GeH4 adsorbed on bare bixbyite Y2O3(111) (coverage 0.52 per nm², intact) was studied in r2SCAN+rVV10, where its shortest bond from adsorbate H to surface Y equals 2.66 angstrom and its largest change in Ge-H bond length on adsorption equals 0.011 angstrom.